crystal, system, functional, remark, thermodynamic transition level (+4/+3) with respect to the valence band maximum of orthorhombic Hf0.5Zr0.5O2 [eV], thermodynamic transition level (+3/+2) with respect to the valence band maximum of orthorhombic Hf0.5Zr0.5O2 [eV]
an O vacancy with added NH near the interface of orthorhombic Hf0.5Zr0.5O2(100) on amorphous Al2O3, 0.0 Å into the amorphous Al2O3 from interface 1, r2SCAN, one site in one model; the glass itself may hold the carrier; the passivant doesn't stay bonded at the defect; the same calculation in HSE06 missed its lab check, 0.58, 0.94